DFT results

When SrIrIn4 intermetallic [Pmma, No. 51] (r²SCAN geometry, b < c < a setting) is calculated with DFT-HSE06, the G/A (ballistic) across (001) is 0.200 ×10¹⁵ S/m², the G/A (ballistic) across (100) is 0.201 ×10¹⁵ S/m², the G/A (ballistic) across (010) is 0.300 ×10¹⁵ S/m², the G/A (ballistic) across (110) is 0.291 ×10¹⁵ S/m², the G/A (ballistic) across (101) is 0.210 ×10¹⁵ S/m² and the G/A (ballistic) across (011) is 0.289 ×10¹⁵ S/m².

We ran RPBE on C14 Laves phase Os2Lu (remark: not checked against measurements) and found that its G/A (ballistic) across (0001) is 0.924 ×10¹⁵ S/m², its G/A (ballistic) across (10-10) is 0.495 ×10¹⁵ S/m², its G/A (ballistic) across (11-20) is 0.506 ×10¹⁵ S/m², its G/A (ballistic) across (10-11) is 0.672 ×10¹⁵ S/m² and its average Sharvin conductance per unit area over all plane orientations is 0.698 ×10¹⁵ S/m².

We ran r2SCAN+SOC on TaIr intermetallic [Pmma, No. 51] (r²SCAN geometry, b < c < a setting) and found that its G/A (ballistic) across (001) is 0.687 ×10¹⁵ S/m², its G/A (ballistic) across (100) is 0.532 ×10¹⁵ S/m², its G/A (ballistic) across (010) is 0.953 ×10¹⁵ S/m², its G/A (ballistic) across (110) is 0.950 ×10¹⁵ S/m², its G/A (ballistic) across (101) is 0.678 ×10¹⁵ S/m² and its G/A (ballistic) across (011) is 0.945 ×10¹⁵ S/m².

We ran DFT-HSE06 on ScRh3C [Pm-3m] (r2SCAN structure) (remark: its Fermi surface is small, so slight doping could change this greatly) and found that its G/A (ballistic) across (001) is 0.0318 ×10¹⁵ S/m², its G/A (ballistic) across (110) is 0.0286 ×10¹⁵ S/m² and its G/A (ballistic) across (111) is 0.0287 ×10¹⁵ S/m².

When the scandium iridium silicide Sc4Ir7Si6 [Im-3m, No. 229] (after r2SCAN structural relaxation) is calculated with r2SCAN+SOC, the G/A (ballistic) across (001) is 0.283 ×10¹⁵ S/m², the G/A (ballistic) across (110) is 0.304 ×10¹⁵ S/m² and the G/A (ballistic) across (111) is 0.309 ×10¹⁵ S/m².

We ran DFT-PBEsol on MnP-type NiSi [Pnma] (remark: not checked against measurements) and found that its G/A (ballistic) across (001) is 0.508 ×10¹⁵ S/m², its G/A (ballistic) across (100) is 0.631 ×10¹⁵ S/m², its G/A (ballistic) across (010) is 0.570 ×10¹⁵ S/m², its G/A (ballistic) across (110) is 0.607 ×10¹⁵ S/m², its G/A (ballistic) across (101) is 0.622 ×10¹⁵ S/m² and its G/A (ballistic) across (011) is 0.565 ×10¹⁵ S/m².

We ran DFT-PBEsol on Ta (tantalum) [Im-3m, No. 229] (after r2SCAN structural relaxation) and found that its G/A (ballistic) across (001) is 1.81 ×10¹⁵ S/m², its G/A (ballistic) across (110) is 1.76 ×10¹⁵ S/m² and its G/A (ballistic) across (111) is 1.76 ×10¹⁵ S/m².

When the barium copper phosphide BaCu2P4 [Fddd, No. 70] (r²SCAN geometry, a < b < c setting) is calculated with LAK, the G/A (ballistic) across (001) is 0.0502 ×10¹⁵ S/m², the G/A (ballistic) across (100) is 0.0467 ×10¹⁵ S/m², the G/A (ballistic) across (010) is 0.0515 ×10¹⁵ S/m², the G/A (ballistic) across (110) is 0.0502 ×10¹⁵ S/m², the G/A (ballistic) across (101) is 0.0477 ×10¹⁵ S/m² and the G/A (ballistic) across (011) is 0.0527 ×10¹⁵ S/m².

We ran LAK on the yttrium palladium sulfide YPd3S4 [Pm-3n, No. 223] (after r2SCAN structural relaxation) and found that its G/A (ballistic) across (001) is 0.233 ×10¹⁵ S/m², its G/A (ballistic) across (110) is 0.259 ×10¹⁵ S/m² and its G/A (ballistic) across (111) is 0.275 ×10¹⁵ S/m².

We ran DFT-r2SCAN on LaB6 [Pm-3m] (r2SCAN structure) and found that its G/A (ballistic) across (001) is 0.474 ×10¹⁵ S/m², its G/A (ballistic) across (110) is 0.440 ×10¹⁵ S/m² and its G/A (ballistic) across (111) is 0.450 ×10¹⁵ S/m².

When A15 GaNb3 (after r2SCAN structural relaxation) is calculated with r2SCAN+SOC (remark: the lattice has imaginary phonons at 295 K in one or more functionals), the G/A (ballistic) across (001) is 0.917 ×10¹⁵ S/m², the G/A (ballistic) across (110) is 0.976 ×10¹⁵ S/m² and the G/A (ballistic) across (111) is 1.00 ×10¹⁵ S/m².

We ran DFT-PBEsol on YNiGa4 intermetallic [Cmcm, No. 63] (r²SCAN geometry, a < c < b setting) and found that its G/A (ballistic) across (111) is 0.516 ×10¹⁵ S/m².

We ran r2SCAN+SOC on Mg5In2 intermetallic [Ibam, No. 72] (structure optimized with r2SCAN, axes chosen so that b > a > c) and found that its G/A (ballistic) across (111) is 0.459 ×10¹⁵ S/m².

We ran r2SCAN+SOC on the lithium calcium tantalum oxide Li2Ca2Ta3O10 [I4/mmm, No. 139] (after r2SCAN structural relaxation) and found that its G/A (ballistic) across (001) is 0.0131 ×10¹⁵ S/m², its G/A (ballistic) across (100) is 0.224 ×10¹⁵ S/m², its G/A (ballistic) across (110) is 0.223 ×10¹⁵ S/m², its G/A (ballistic) across (101) is 0.221 ×10¹⁵ S/m² and its G/A (ballistic) across (111) is 0.221 ×10¹⁵ S/m².

We ran r2SCAN+SOC on Ti3B4 [Immm] (remark: not checked against measurements) and found that its G/A (ballistic) across (111) is 0.611 ×10¹⁵ S/m² and its average Sharvin conductance per unit area over all plane orientations is 0.535 ×10¹⁵ S/m².

When Pt2Sn3 intermetallic [P63/mmc, No. 194] (after r2SCAN structural relaxation) is calculated with DFT-HSE06, the G/A (ballistic) across (0001) is 0.378 ×10¹⁵ S/m², the G/A (ballistic) across (10-10) is 0.577 ×10¹⁵ S/m², the G/A (ballistic) across (11-20) is 0.590 ×10¹⁵ S/m² and the G/A (ballistic) across (10-11) is 0.562 ×10¹⁵ S/m².

When the lanthanum ruthenium silicide LaRu3Si2 [P6/mmm, No. 191] (after r2SCAN structural relaxation) is calculated with DFT-r2SCAN, the G/A (ballistic) across (0001) is 0.287 ×10¹⁵ S/m², the G/A (ballistic) across (10-10) is 0.159 ×10¹⁵ S/m², the G/A (ballistic) across (11-20) is 0.157 ×10¹⁵ S/m² and the G/A (ballistic) across (10-11) is 0.273 ×10¹⁵ S/m².

When the yttrium rhodium germanide Y2Rh3Ge [R-3m, No. 166] is calculated with DFT-r2SCAN (remark: not checked against measurements), the G/A (ballistic) across (0001) is 0.754 ×10¹⁵ S/m², the G/A (ballistic) across (10-10) is 0.438 ×10¹⁵ S/m², the G/A (ballistic) across (11-20) is 0.423 ×10¹⁵ S/m², the G/A (ballistic) across (10-11) is 0.496 ×10¹⁵ S/m² and the average Sharvin conductance per unit area over all plane orientations is 0.555 ×10¹⁵ S/m².

When Ca3Pd intermetallic [Pnma, No. 62] (structure optimized with r2SCAN, axes chosen so that b > a > c) is calculated with DFT-PBEsol, the G/A (ballistic) across (111) is 0.258 ×10¹⁵ S/m².

When the calcium gold germanide CaAu2Ge2 [I4/mmm, No. 139] (after r2SCAN structural relaxation) is calculated with DFT-PBEsol, the G/A (ballistic) across (001) is 0.655 ×10¹⁵ S/m², the G/A (ballistic) across (100) is 0.470 ×10¹⁵ S/m², the G/A (ballistic) across (110) is 0.457 ×10¹⁵ S/m², the G/A (ballistic) across (101) is 0.498 ×10¹⁵ S/m² and the G/A (ballistic) across (111) is 0.478 ×10¹⁵ S/m².

When La2Pd2Pb intermetallic [P4/mbm, No. 127] (after r2SCAN structural relaxation) is calculated with r2SCAN+SOC, the G/A (ballistic) across (001) is 0.367 ×10¹⁵ S/m², the G/A (ballistic) across (100) is 0.301 ×10¹⁵ S/m², the G/A (ballistic) across (110) is 0.313 ×10¹⁵ S/m², the G/A (ballistic) across (101) is 0.375 ×10¹⁵ S/m² and the G/A (ballistic) across (111) is 0.377 ×10¹⁵ S/m².

When Pt2Si [I4/mmm] (r2SCAN structure) is calculated with LAK, the G/A (ballistic) across (001) is 0.976 ×10¹⁵ S/m², the G/A (ballistic) across (100) is 0.498 ×10¹⁵ S/m², the G/A (ballistic) across (110) is 0.541 ×10¹⁵ S/m², the G/A (ballistic) across (101) is 0.694 ×10¹⁵ S/m² and the G/A (ballistic) across (111) is 0.625 ×10¹⁵ S/m².

We ran DFT-r2SCAN on the magnesium osmium boride MgOs3B4 [Cmcm, No. 63] (r²SCAN geometry, a < c < b setting) and found that its G/A (ballistic) across (111) is 0.447 ×10¹⁵ S/m².

When LuSi (lutetium monosilicide) [Cmcm, No. 63] (structure optimized with r2SCAN, axes chosen so that b > a > c) is calculated with LAK, the G/A (ballistic) across (111) is 0.572 ×10¹⁵ S/m².